First-principles data

- Ag3 Au3 Sn2 in P$\bar{6}$m2, no. 187, In on the Sn site (InSn) (site 2 of 2), site fraction 1/6: DFT (PBEsol) (remark: doubtful) electronic DOS in a window of about ±0.4 eV centered on the Fermi energy 0.278 states/eV per atom
- Hf1 N2 Sc1 in P4/mmm, no. 123: WC electronic DOS in a window of about ±0.4 eV centered on the Fermi energy 0.210 states/eV per atom
- Al3 Cu1 Pt1 in P$\bar{3}$m1, no. 164, Zn on the Al site (ZnAl) (next to 6 Al, 1 Cu and 4 Pt), site fraction 1/18: DFT (PBE) electronic DOS in a window of about ±0.4 eV centered on the Fermi energy 0.181 states/eV per atom
- Nb1 S8 W3 in Pmm2, no. 25, neutral Li interstitial defect (Li$_\text{i}$), supercell size: 24 atoms: r2SCAN+D3(BJ)-ATM+SOC electronic DOS in a window of about ±0.4 eV centered on the Fermi energy 0.124 states/eV per atom
- As1 Ga5 N2 P2 in Cm, no. 8: DFT (LDA) electronic DOS in a window of about ±0.4 eV centered on the Fermi energy 0.033 states/eV per atom
- O8 Sn3 W1 in Pmmm, no. 47, Ga on the Sn site (GaSn) (site 1 of 3), Ga doping level: 16.7%: revPBE electronic DOS in a window of about ±0.4 eV centered on the Fermi energy 0.301 states/eV per atom
- As1 Nb1 Si1 in P4/nmm, no. 129, Ge on the Si site (GeSi), site fraction 1/8: DFT (PBEsol) electronic DOS in a window of about ±0.4 eV centered on the Fermi energy 0.240 states/eV per atom
- SnGe3 in P63mc: DFT (LDA) electronic DOS in a window of about ±0.4 eV centered on the Fermi energy 0.113 states/eV per atom